We ran r²SCAN on tetragonal SrMg₂Cu₄ in I4/mcm and found that its width of hyperbolic range is 0.00 eV and its mean interband ε2 from 800 to 2500 nm is 33.
We ran r²SCAN on tetragonal Sr₂Pd₃ZnAs₄ in P4̄m2 and found that its width of hyperbolic range is 0.00 eV and its mean interband ε2 from 800 to 2500 nm is 31.
When Tm3Ni7B2 in P63/mmc is calculated with r²SCAN, the width of hyperbolic range is 0.00 eV and the mean interband ε2 from 800 to 2500 nm is 46.
We ran r²SCAN on orthorhombic SrCaPdGa in Amm2 and found that its width of hyperbolic range is 0.00 eV and its mean interband ε2 from 800 to 2500 nm is 25.
When tetragonal Ni₈P in I4/mmm is calculated with r²SCAN, the width of hyperbolic range is 0.00 eV and the mean interband ε2 from 800 to 2500 nm is 53.
We ran r²SCAN on orthorhombic Ca₇Rh₂Au₂ in Imm2 and found that its width of hyperbolic range is 0.00 eV and its mean interband ε2 from 800 to 2500 nm is 33.
When Y5Ag2Si2 in Cmce is calculated with r²SCAN, the width of hyperbolic range is 0.00 eV and the mean interband ε2 from 800 to 2500 nm is 29.
When orthorhombic Cs₂KTe₃ in Cmcm is calculated with r2SCAN+rVV10, the width of hyperbolic range is 2.02 eV and the mean interband ε2 from 800 to 2500 nm is 0.09.
When monoclinic LaYRh in P2₁/c is calculated with r²SCAN, the width of hyperbolic range is 0.00 eV and the mean interband ε2 from 800 to 2500 nm is 35.
When Ti3Mn2Cu in P4/mmm is calculated with r²SCAN, the width of hyperbolic range is 0.00 eV and the mean interband ε2 from 800 to 2500 nm is 30.
We ran r²SCAN on tetragonal Sr₄AuIn₃ in P4/mmm and found that its width of hyperbolic range is 0.00 eV and its mean interband ε2 from 800 to 2500 nm is 24.
We ran r²SCAN on tetragonal Ir₄Al in I4/m and found that its width of hyperbolic range is 0.00 eV and its mean interband ε2 from 800 to 2500 nm is 60.
When tetragonal Ca₂Pd₅Cu₂Ag in P4/mbm is calculated with r²SCAN, the width of hyperbolic range is 0.00 eV and the mean interband ε2 from 800 to 2500 nm is 27.
When orthorhombic La₂RhAgZn₄ in Amm2 is calculated with r²SCAN, the width of hyperbolic range is 0.00 eV and the mean interband ε2 from 800 to 2500 nm is 38.
When rhombohedral YMg₃Cu₈ in R3m is calculated with r²SCAN, the width of hyperbolic range is 0.00 eV and the mean interband ε2 from 800 to 2500 nm is 49.
We ran r²SCAN on La2Pt3Zn4Ga in P-4m2 and found that its width of hyperbolic range is 0.00 eV and its mean interband ε2 from 800 to 2500 nm is 40.
When tetragonal Sc₂MgPt₂ in P4/mbm is calculated with r²SCAN, the width of hyperbolic range is 0.00 eV and the mean interband ε2 from 800 to 2500 nm is 39.
When Sr4Ga3Al in Pmm2 is calculated with r²SCAN, the width of hyperbolic range is 0.00 eV and the mean interband ε2 from 800 to 2500 nm is 18.
We ran r²SCAN on orthorhombic Sr₃Pd₃Zn in Cmcm and found that its width of hyperbolic range is 0.00 eV and its mean interband ε2 from 800 to 2500 nm is 33.
When rhombohedral LaY₂Al₉ in R3̄m is calculated with r²SCAN, the width of hyperbolic range is 0.00 eV and the mean interband ε2 from 800 to 2500 nm is 63.
We ran r²SCAN on CaScPt2Ga4 in Amm2 and found that its width of hyperbolic range is 0.00 eV and its mean interband ε2 from 800 to 2500 nm is 27.
When orthorhombic ScZrPd₂ in Cmcm is calculated with r²SCAN, the width of hyperbolic range is 0.00 eV and the mean interband ε2 from 800 to 2500 nm is 41.
When tetragonal Y₂MgPt₄Si₃ in P4̄m2 is calculated with r²SCAN, the width of hyperbolic range is 0.00 eV and the mean interband ε2 from 800 to 2500 nm is 31.
We ran r²SCAN on tetragonal Ba₃ScZn₄ in P4/mmm and found that its width of hyperbolic range is 0.00 eV and its mean interband ε2 from 800 to 2500 nm is 33.
We ran r²SCAN on Y3Pt2Si4 in C2/m and found that its width of hyperbolic range is 0.00 eV and its mean interband ε2 from 800 to 2500 nm is 31.
When hexagonal Hf₃ZnC₂ in P6₃/mmc is calculated with r²SCAN, the width of hyperbolic range is 0.00 eV and the mean interband ε2 from 800 to 2500 nm is 33.
When rhombohedral AgGa₂Al in R3m is calculated with r²SCAN, the width of hyperbolic range is 0.00 eV and the mean interband ε2 from 800 to 2500 nm is 79.
When orthorhombic SrCu₅Ge₂ in Immm is calculated with r²SCAN, the width of hyperbolic range is 0.00 eV and the mean interband ε2 from 800 to 2500 nm is 28.
When Y5Cu2Te in I4/mcm is calculated with r²SCAN, the width of hyperbolic range is 0.00 eV and the mean interband ε2 from 800 to 2500 nm is 37.
When monoclinic Hf₃Au₂Zn₄ in C2/m is calculated with r²SCAN, the width of hyperbolic range is 0.00 eV and the mean interband ε2 from 800 to 2500 nm is 29.
We ran r²SCAN on LaRuRhGa2 in I-4m2 and found that its width of hyperbolic range is 0.00 eV and its mean interband ε2 from 800 to 2500 nm is 40.
We ran r²SCAN on Sr2Cu3GaAl4 in P-4m2 and found that its width of hyperbolic range is 0.00 eV and its mean interband ε2 from 800 to 2500 nm is 33.